Formula	System	Method	Remark	C_Q (e²qQ/h) of ²H [MHz]	Quadrupolar asymmetry
amorphous InGaZnO4 of low density (4.75 g/cm³)	H atom (neighbours Ga at 1.62 Å (which has 3 O), In at 2.13 Å (4 O); nearest O at 2.80 and 2.80 Å) at an O vacancy holding two H (charge +2; as one H on metal and a hydroxyl; the missing O was bonded to 2 In and 1 Ga; nearest metals Ga at 1.7 Å, In at 2.0 Å, In at 2.3 Å, In at 3.6 Å and Zn at 4.6 Å)	HSE06 on r2SCAN geometries	such values missed their lab check, which had only other elements; a learned potential made the glass	0.081	0.10